Calculated properties

Crystal & System & Theory & Remark & Result \\
\hline
bare (100) face of TiN & reaction 2 C2H5S* → C4H10S* + S* at a full inhibitor layer of ethanethiol (bound by EtSH → C2H5S* + ½ H2; 5.0 per nm²), 1.78 nm² cell & transition-state theory on rev-vdW-DF2//r2SCAN+rVV10 & r2SCAN+rVV10 missed its lab check on layers' densities and losses; other bonds change too; the loss may only thin the layer; the product can fall back, so it assumes a further step that takes 1 s; the products may lie far above their lowest places; with estimated vibrations & log₁₀ of the net reaction rate per surface site (s⁻¹) at 150 °C, side reactions ignored -3.7; log₁₀ of the net reaction rate per surface site (s⁻¹) at 250 °C, side reactions ignored -1.6; log₁₀ of the net reaction rate per surface site (s⁻¹) at 350 °C, side reactions ignored -1.3; log₁₀ of the net reaction rate per surface site (s⁻¹) at 450 °C, side reactions ignored -1.2 \\
amorphous Al2O3 with 7.2 OH per 100 Å² of surface & reaction O-H* + MoO2(acac)2 → O-MoO2(acac)* + Hacac (MoO2(acac)2 = bis(acetylacetonato)dioxomolybdenum) at a full inhibitor layer of acetylacetone (enol) (bound by Hacac + OH* → C5H7O2* + H2O; 3.6 per nm²), 1.11 nm² cell & HSE06-D3(BJ)//r2SCAN+rVV10 & not checked against measurements; crowded by its periodic images; one patch of a glass that a learned potential made; the slab has a lower form & activation barrier relative to the adsorbed state 2.69 eV \\
clean Ru(0001) surface & HfCl4 adsorbed on a full inhibitor layer of butyl(dimethylamino)dimethylsilane (bound by SiMe2(nBu)(NMe2) → SiC8H20N* + ½ H2; 1.9 per nm²), less one molecule per cell,, 1.57 nm² cell, gas at 10 Pa & transition-state theory on r2SCAN+rVV10 & not checked against measurements; with estimated vibrations & common logarithm of the fraction of sites occupied by the intact molecule at equilibrium at 250 °C, disregarding reactions 0.0 \\
amorphous MoO3 with 4.1 OH per nm² (a model of molybdenum's native oxide) & reaction C6H11O* + H2O → C6H12O + OH* at a full inhibitor layer of 3-hexyne (bound by hexyne + H* → C6H11*; 2.7 per nm²), 1.46 nm² cell & rev-vdW-DF2//r2SCAN+rVV10 & r2SCAN+rVV10 missed its lab check on layers' densities and losses; a higher saddle may lie on the way; one patch of a glass that a learned potential made; the reference surface relaxed to a lower form & ΔE_TS (vs. separated reactants) 0.86 eV \\
bare cubic TaN(100), distorted & reaction Hf(NEtMe)4 → C12H31HfN4* + H* (by C-H scission, with the H going to the surface's N; Hf(NEtMe)4 = tetrakis(ethylmethylamido)hafnium), 1.54 nm² cell & r2SCAN+rVV10 & not checked against measurements; a structure isn't fully relaxed; the ideal slab's distortion is peculiar to this cell & reaction energy from the separated reactants to the adsorbed products, with the surface annealed -4.38 eV \\
clean Mo(110) surface & reaction Si(OH)(OtBu)3 → Si(OtBu)3* + OH* (Si(OH)(OtBu)3 = tris(tert-butoxy)(hydroxy)silane) at a full inhibitor layer of aniline (bound by aniline → C6H6N* + ½ H2; 2.6 per nm²), less one molecule per cell,, 1.54 nm² cell, gas at 10 Pa & transition-state theory on rev-vdW-DF2//r2SCAN+rVV10 & not checked against measurements; from a constrained structure, not a true saddle; with estimated vibrations & log10 of the rate constant from the adsorbed state in s⁻¹ at 250 °C -3.1 \\
clean W(110) surface & reaction C3H4F3S* → C3H3F3 + SH* at a full inhibitor layer of CF3C2H4SH (bound by CF3C2H4SH → C3H4SF3* + ½ H2; 6.1 per nm²), 1.48 nm² cell & rev-vdW-DF2//r2SCAN+rVV10 & r2SCAN+rVV10 missed its lab check on layers' densities and losses; a lower path may exist; from a constrained structure, not a true saddle; the products lie above the transition state; the saddle may be that of another motion & activation energy barrier 1.08 eV \\
amorphous Si3N4 with 4.3×10¹⁴ cm⁻² NH2 and 4.3×10¹⁴ cm⁻² NH & bis(N,N'-diisopropylacetamidinato)cobalt adsorbed, 2.33 nm² cell & r2SCAN+rVV10 & not checked against measurements; one patch of a glass that a learned potential made; the slab has a lower form & molecular adsorption energy, E(surface + molecule) − E(surface) − E(molecule) -1.25 eV \\
amorphous HfO2 with 6.7 OH per 100 Å² of surface & reaction O-H* + Hf(OiPr)4 → O-Hf(OiPr)3* + iPrOH (Hf(OiPr)4 = tetraisopropoxohafnium), 2.39 nm² cell, gas at 10 Pa & transition-state theory on optB88-vdW//r2SCAN+rVV10 & not checked against measurements; one patch of a glass that a learned potential made & activation energy from the local Arrhenius slope for gaseous product desorption at 250 °C 0.78 eV; decadic logarithm of the rate constant for release of the gaseous product from the surface in s⁻¹ at 250 °C 9.9 \\
α-cristobalite SiO2(101) with 4.9 single silanols per nm² & reaction O-H* + Mo(PhEt)2 → O-Mo(PhEt)(PhEt·H)* (Mo(PhEt)2 = bis(ethylbenzene)molybdenum), 1.63 nm² cell & HSE06-D3(BJ)//r2SCAN+rVV10 & not checked against measurements & energy change of reaction from isolated reactants to adsorbed products -0.53 eV \\
adsorbate-free (010) face of NiSi (Miller indices referred to the Pnma cell with b shortest) & tetrakis(dimethylamido)hafnium adsorbed on a full inhibitor layer of butanethiol (bound by BuSH → C4H9S* + H*; 4.4 per nm²), 1.13 nm² cell, gas at 10 Pa & transition-state theory on optB88-vdW//r2SCAN+rVV10 & not checked against measurements; crowded by its periodic images; the slab has a lower form; with estimated vibrations & common logarithm of the fraction of sites occupied by the intact molecule at equilibrium at 250 °C, disregarding reactions -6.1 \\
clean Cu(111) surface & AlCl3 adsorbed on a full inhibitor layer of aniline (bound by aniline → C6H6N* + ½ H2; 5.4 per nm²), less one molecule per cell,, 1.48 nm² cell & transition-state theory on rev-vdW-DF2//r2SCAN+rVV10 & not checked against measurements; it binds more strongly between the inhibitors; rates may be too high at low temperature; with estimated vibrations & Arrhenius activation energy of molecular desorption at 250 °C 0.79 eV; log10 k_des (k_des in s⁻¹) for desorption of the intact molecule at 150 °C 7.0; log10 k_des (k_des in s⁻¹) for desorption of the intact molecule at 250 °C 8.8; log10 k_des (k_des in s⁻¹) for desorption of the intact molecule at 350 °C 10.0 \\
bare Co(0001) & reaction C5H14NSi* + H2O → SiMe3(NMe2) + OH* at a full inhibitor layer of (dimethylamino)trimethylsilane (bound by SiMe3(NMe2) → SiC5H14N* + ½ H2; 2.0 per nm²), 1.47 nm² cell & rev-vdW-DF2//r2SCAN+rVV10 & r2SCAN+rVV10 missed its lab check on layers' densities and losses & activation barrier relative to the adsorbed state 0.81 eV; ΔE_TS (vs. separated reactants) 0.41 eV; maximum barrier from a local minimum on the reaction path 0.87 eV; energy change of reaction from isolated reactants to adsorbed products -0.75 eV; reaction energy between isolated reactants and isolated products -0.03 eV; desorption energy E_des of the gas-phase product 0.72 eV \\
Cu2O(100) with 5.6 bridging OH per nm² (a model of copper's native oxide) & reaction butanal → butanal* (bound by its C and its O, with one of the surface's OH pulled off it and onto the C), 1.43 nm² cell & r2SCAN+rVV10 & - & length of the C-O bond created by the reaction, measured in the product 1.42 Å; length of the O-Cu bond created by the reaction, measured in the product 1.84 Å \\
bare tetragonal W2N(001) in the β-Mo2N structure & tricarbonyl(trimethylenemethane)ruthenium adsorbed, 1.46 nm² cell & transition-state theory on r2SCAN+rVV10 & not checked against measurements; the adsorbed molecule has a nearly broken bond; the slab has a lower form & Arrhenius activation energy of molecular desorption at 250 °C 5.38 eV; log10 A (s⁻¹), molecular desorption, 250 °C 20.9; log10 k_des (k_des in s⁻¹) for desorption of the intact molecule at 150 °C -43.2; log10 k_des (k_des in s⁻¹) for desorption of the intact molecule at 250 °C -30.9; log10 k_des (k_des in s⁻¹) for desorption of the intact molecule at 350 °C -22.6; log10 k_des (k_des in s⁻¹) for desorption of the intact molecule at 450 °C -16.7 \\
Si0.5Ge0.5(100) whose mixed Si-Ge dimers bear OH on Si and H on Ge, on alternating sides of the row & full inhibitor layer of butanethiol (bound by BuSH → C4H9S* + H*, opening a bond of the surface), 1.22 nm² cell, 1.6 molecules per nm² & ωB97M-V//r2SCAN+rVV10 & r2SCAN+rVV10 missed its lab check on layers' densities and losses; one more molecule would fit; this layer may not form & mean ΔE_r per molecule -1.10 eV \\